{"formula": "erniggliite (Tl₂As₂SnS₆)", "xc": "PET-MAD-S 1.6 (machine-learned potential)", "Hill shear modulus [GPa]": 14.65, "polycrystalline Young's modulus (Hill) [GPa]": 37.79, "C11 [GPa]": 75.68, "C12 [GPa]": 34.31, "C13 [GPa]": 13.48, "C33 [GPa]": 31.58}
{"formula": "Mg6MnO8", "sg": "Fm-3m", "xc": "MACE-MPA-0 (machine-learned potential)", "Hill shear modulus [GPa]": 91.66, "polycrystalline Young's modulus (Hill) [GPa]": 224.1, "C11 [GPa]": 230.9, "C12 [GPa]": 86.51, "C44 [GPa]": 107.5, "Poisson's ratio ν_H in the Hill approximation": 0.223}
{"formula": "Ti₂AgCu₃", "sg": "P3m1, No. 156", "xc": "EAM (force field)", "Hill shear modulus [GPa]": 32.57, "polycrystalline Young's modulus (Hill) [GPa]": 88.63, "C11 [GPa]": 144.4, "C12 [GPa]": 97.58, "C13 [GPa]": 70.08, "C33 [GPa]": 190.5}
{"formula": "Al₂PAs", "sg": "R3m, No. 160", "xc": "DFT (PBE)", "volume per atom [Å3/atom]": 22.2}
{"formula": "γ′-TaCo₃", "case": "+1.5% (110) biaxial strain", "xc": "EAM (force field)", "strain energy per atom [meV atom⁻¹]": 6.401, "mean biaxial stress (tension positive) [GPa]": 5.492}
{"formula": "ScPbPBr₂", "sg": "P6̄m2, No. 187", "case": "at 1.5 gigapascals", "xc": "rVV10", "remark": "without LO-TO splitting", "ω_max(Γ) [1/cm]": 401}
{"formula": "SnGeSSe₃", "case": "two-dimensional crystal", "xc": "DFT (PBEsol)", "calculated smallest valence-to-conduction band gap at the same k-point [eV]": 0.361}
{"formula": "Ga₂InAlSb₄", "sg": "P3m1, No. 156", "xc": "PBE+D3", "E_f [eV atom⁻¹]": -0.13}
{"formula": "Pt₄Pd₃NiSi₈", "sg": "Pm, No. 6", "case": "+1% (001) biaxial strain", "xc": "r2SCAN meta-GGA", "volume per atom [Å3/atom]": 14.8}
{"formula": "PdAu", "sg": "R3̄m, No. 166", "case": "+1.5% (0001) biaxial strain", "xc": "revPBE", "volume per atom [Å3/atom]": 17.3}
{"formula": "InAl3AsSb3", "sg": "Cm", "xc": "PET-OMat-S (machine-learned potential)", "θ_D from the mean sound velocity [K]": 259.4}
{"formula": "HfTiN₂", "sg": "P4/mmm, No. 123", "case": "[100]–[001] shear strain: +3.6%", "xc": "vdW-DF", "calculated bandgap [eV]": 0.00}
{"formula": "Ga3AlO6", "sg": "Cm", "case": "+3% biaxial strain in the (001) plane", "xc": "GFN1-xTB (tight binding)", "volume per atom [Å3/atom]": 11.6}
{"formula": "Si2GeO6", "sg": "C2", "case": "+3% biaxial strain in the (001) plane", "xc": "PET-MAD-S 1.6 (machine-learned potential)", "strain energy per atom [meV atom⁻¹]": 5.866, "mean biaxial stress (tension positive) [GPa]": 2.347}
{"formula": "La₃Fe₅HfO₁₄", "sg": "P321, No. 150", "xc": "PBE+U", "E_f [eV atom⁻¹]": -2.72}
{"formula": "AlBNSb", "sg": "P3m1, No. 156", "xc": "DFT-LDA", "volume per atom [Å3/atom]": 15.1}
{"formula": "CaZnO₂", "sg": "P6̄m2, No. 187", "xc": "DFT (PBE)", "E_f [eV atom⁻¹]": -2.03}
{"formula": "Ga₂Si₂O₇", "sg": "Fd3̄m, No. 227", "case": "at 6 gigapascals", "xc": "rSCAN", "orientationally averaged effective hole mass (harmonic average) [m₀]": 1.470}
{"formula": "Zn₂SSe", "sg": "R3m, No. 160", "case": "+0.8% uniaxial deformation along [0001]", "xc": "Stillinger-Weber (force field)", "volume per atom [Å3/atom]": 21.5}
{"formula": "LiAuS", "sg": "Fddd, No. 70", "case": "+1% (100) biaxial strain", "xc": "DFT (PBE)", "calculated smallest valence-to-conduction band gap at the same k-point [eV]": 1.575}
{"formula": "WAg", "sg": "Pm3̄m, No. 221", "case": "at 8 gigapascals", "xc": "DFT-LDA", "N(E) within ~0.2 eV of E_F [states/eV per atom]": 1.166, "average electron speed at the Fermi level [10⁵ m/s]": 4.139}
{"formula": "Hf₂Nb₃SiCN₃", "sg": "Imm2, No. 44", "xc": "PET-MAD-S 1.6 (machine-learned potential)", "volume per atom [Å3/atom]": 12.6}
{"formula": "PbZnI₄", "sg": "P3m1, No. 156", "xc": "PBE0@PBE", "calculated bandgap [eV]": 2.70}
{"formula": "ZrTa₂C₃", "sg": "C2/m, No. 12", "xc": "PET-MAD-S 1.6 (machine-learned potential)", "energy relative to the ordered Immm structure [meV atom⁻¹]": -5.274}